## CrCuFr<sub>2</sub>Se<sub>4</sub> (space group Fddd, #70)
r²SCAN+rVV10 results
plasma frequency: 1.12 eV
rms Fermi velocity: 1.62 ×10⁵ m/s
resistivity times mean free path: 74.9 ×10⁻¹⁶ Ω m²
lowest plasma frequency: 0.51 eV
highest plasma frequency: 1.67 eV
resistivity times mean free path along best axis: 40.6 ×10⁻¹⁶ Ω m²

## TiIrZn (space group P-3m1)
r²SCAN results
plasma frequency: 2.62 eV
rms Fermi velocity: 4.16 ×10⁵ m/s
resistivity times mean free path: 32.3 ×10⁻¹⁶ Ω m²
lowest plasma frequency: 2.01 eV
highest plasma frequency: 2.88 eV
resistivity times mean free path along best axis: 26.9 ×10⁻¹⁶ Ω m²